According to HSE06, Zn3Hg2MgTe6 (Pmm2) (at 2 gigapascals) has a longest distance from Te to its first shell of neighbours of 2.788 Å and a change in volume of -4.119 %.

At the r²SCAN+rVV10 level, ReMo3Se4Te4 (Pm) (uniaxial strain ε = +1% along [010]) shows a longest distance from Te to its first shell of neighbours of 2.756 Å and a mean transverse strain of -0.317 %.

At the r²SCAN level, Bi2TeO6 (Cmce) shows a longest distance from Te to its first shell of neighbours of 1.958 Å.

At the GGA-PBEsol level, Hg2Pb3S2Te3 (Cm) (uniaxial strain ε = +1.6% along [010]) shows a longest distance from Te to its first shell of neighbours of 3.217 Å and a mean transverse strain of -0.526 %.

According to HSE06+D3, In2Te3 (Cmc21) (-0.5% biaxial strain in the (001) plane) has a longest distance from Te to its first shell of neighbours of 3.058 Å.

According to r²SCAN, Pb2Sn2GeSTe4 (Imm2) (+0.5% (001) biaxial strain) has a longest distance from Te to its first shell of neighbours of 3.476 Å and a strain normal to the (001) plane of -0.041 %.

According to GGA-PBEsol, AlMn3Te6 (Pm) (at 3 gigapascals) has a longest distance from Te to its first shell of neighbours of 2.821 Å and a change in volume of -7.834 %.

At the r²SCAN level, SnAgGe2Te4 (P2/m) (uniaxial strain ε = +1.5% along [010]) shows a longest distance from Te to its first shell of neighbours of 3.082 Å.

At the r²SCAN level, In5Te6 (C2/m) (-4.5% (010) biaxial strain) shows a longest distance from Te to its first shell of neighbours of 3.155 Å and a strain normal to the (010) plane of 4.139 %.

At the HSE06+D3 level, C12H12N2Te2 (P-1) (at 6 GPa) shows a longest distance from Te to its first shell of neighbours of 2.089 Å and a change in volume of -23.28 %.

According to rVV10, C4Te6 (P21/c) (at 4 GPa) has a longest distance from Te to its first shell of neighbours of 2.134 Å and a change in volume of -13.81 %.

At the HSE06 level, ZnHg2MgTe4 (Pmm2) shows a longest distance from Te to its first shell of neighbours of 2.840 Å.

At the r²SCAN+D3(BJ) level, Ga4TeSe3 (Cm) (+0.8% uniaxial strain along [010]) shows a longest distance from Te to its first shell of neighbours of 2.633 Å and a mean transverse strain of -0.221 %.

According to r²SCAN, Sn4S3Te (Cmmm) (at 6 gigapascals) has a longest distance from Te to its first shell of neighbours of 2.997 Å and a change in volume of -8.944 %.

According to r²SCAN+D3(BJ), Pt2S2SeTe (P21/m) (at 1 gigapascals) has a longest distance from Te to its first shell of neighbours of 2.663 Å and a change in volume of -3.992 %.

At the r²SCAN+rVV10 level, VMo3Se4Te4 (Pm) (uniaxial strain ε = -1.5% along [010]) shows a longest distance from Te to its first shell of neighbours of 2.733 Å and a mean transverse strain of 0.346 %.

According to HSE06+D3, AlGaInTe3 (Cm) (+1.6% (001) biaxial strain) has a longest distance from Te to its first shell of neighbours of 2.856 Å and a strain normal to the (001) plane of -0.435 %.

At the HSE06 level, CdAg2SiS3Te (Cm) (+0.8% (001) biaxial strain) shows a longest distance from Te to its first shell of neighbours of 2.810 Å and a strain normal to the (001) plane of -1.037 %.

At the r²SCAN level, SnGe5Se5Te (P2/m) (at 2 GPa) shows a longest distance from Te to its first shell of neighbours of 2.892 Å and a change in volume of -3.186 %.

According to rVV10, C12H10P2Te2 (P1) (at 6 gigapascals) has a longest distance from Te to its first shell of neighbours of 2.134 Å and a change in volume of -20.72 %.

According to HSE06, Pb4S3Te (C2/m) (uniaxial strain ε = +0.75% along [100]) has a longest distance from Te to its first shell of neighbours of 3.196 Å and a mean transverse strain of -0.253 %.

According to r²SCAN, Sc7Ge2Te2 (Imm2) has a longest distance from Te to its first shell of neighbours of 3.057 Å.

According to r²SCAN+D3(BJ), TiTe3 (P21/m) (uniaxial strain ε = +3% along [100]) has a longest distance from Te to its first shell of neighbours of 3.471 Å and a mean transverse strain of -0.338 %.

At the r²SCAN+rVV10 level, NbTaPtTe6 (Cm) (-3% (001) biaxial strain) shows a longest distance from Te to its first shell of neighbours of 2.961 Å and a strain normal to the (001) plane of 1.282 %.

According to HSE06+D3, C5H8Te3 (C2/c) (at 2 gigapascals) has a longest distance from Te to its first shell of neighbours of 2.162 Å and a change in volume of -16.64 %.

At the HSE06 level, Zn2Cd3STe4 (Cm) (at 1 gigapascals) shows a longest distance from Te to its first shell of neighbours of 2.830 Å and a change in volume of -2.078 %.

At the r²SCAN+D3(BJ) level, PtMo3S7Te (Pm) (uniaxial strain ε = +1.2% along [100]) shows a longest distance from Te to its first shell of neighbours of 2.725 Å and a mean transverse strain of -0.225 %.

According to r²SCAN, Ir3Se2Te4 (C2/m) (uniaxial strain ε = -0.75% along [100]) has a longest distance from Te to its first shell of neighbours of 2.874 Å and a mean transverse strain of 0.252 %.

At the r²SCAN level, Ga2As2Se3Te3 (P2/m) (+1% uniaxial strain along [010]) shows a longest distance from Te to its first shell of neighbours of 2.917 Å and a mean transverse strain of -0.373 %.

According to HSE06+D3, C10H10O4Te2 (P-1) (at 1.5 gigapascals) has a longest distance from Te to its first shell of neighbours of 2.136 Å and a change in volume of -9.458 %.

According to r²SCAN+D3(BJ), SnTeS4 (P-1) (+1% (100) biaxial strain) has a longest distance from Te to its first shell of neighbours of 2.853 Å and a strain normal to the (100) plane of -0.657 %.

At the r²SCAN level, HgZnCdMgTe4 (Pmm2) shows a longest distance from Te to its first shell of neighbours of 2.835 Å.